According to transition-state theory on rev-vdW-DF2//r²SCAN+rVV10, bis(cyclopentadienyl)cobalt adsorbed on a full inhibitor layer of (dimethylamino)trimethylsilane (bound by SiMe3(NMe2) + H* → SiC3H9* + C2H7N; 2.8 per nm²) on amorphous SiO2 surface with an OH density of 4.1 nm⁻² (supercell area 1.45 nm², p_gas = 10 Pa) (remark: not checked against measurements; one patch of a glass that a learned potential made; the slab has a lower form; with estimated vibrations) has a base-10 logarithm of the equilibrium fractional coverage of the intact adsorbate at 250 °C, without reactions of -8.7.